Calculated properties

| compound | symmetry | theory | calculated least direct gap [eV] |
|---|---|---|---|
| orthorhombic BaSrCdSb₂ (barium strontium cadmium antimonide) | Cmc2₁, orthorhombic | HSE | 1.13 |